First-principles data

La₅GaSn₂ in #140; r2SCAN; density of states at the Fermi level 0.79 per eV per atom
Y2Nb4Zn3C3 in C2/c; r2SCAN; density of states at the Fermi level 0.43 per eV per atom
MgZr₂Rh₂ in #127; r2SCAN; density of states at the Fermi level 0.82 per eV per atom
ScTiNi4 in F-43m; r2SCAN; density of states at the Fermi level 0.84 per eV per atom